Calculated properties

KBaFeO3 in Cmce; r2SCAN+U and HSE06; ε_inf: 3.38; phonon contribution to the static permittivity: 11.1; n: 1.84; double refraction: 0.044; below-gap reflectance: 0.087; electronic polarizability: 11.3 Å³ per formula unit
Zr5Pb3Si in P63/mcm, hexagonal; r2SCAN; phonon free energy at 50 K: 27 meV/atom; phonon free energy at 100 K: 23 meV/atom; phonon free energy at 200 K: 1 meV/atom; phonon free energy at 298 K: -32 meV/atom; phonon free energy at 600 K: -177 meV/atom; phonon free energy at 1000 K: -428 meV/atom
SrSbSe2F in P4/nmm, tetragonal; r2SCAN+rVV10; shortest Sr–F distance: 2.48 Å; shortest Sb–Se distance: 2.52 Å
CaYCuSe3 in Cmcm, orthorhombic, conduction electrons; r2SCAN + spin-orbit coupling; Seebeck coefficient at 300 K and a carrier concentration of 1e+18 cm⁻³: -480 μV K⁻¹; Seebeck coefficient at 300 K and a carrier concentration of 1e+19 cm⁻³: -284 μV K⁻¹; Seebeck coefficient at 300 K and a carrier concentration of 1e+20 cm⁻³: -110 μV K⁻¹; Seebeck coefficient at 300 K and a carrier concentration of 1e+21 cm⁻³: -27 μV K⁻¹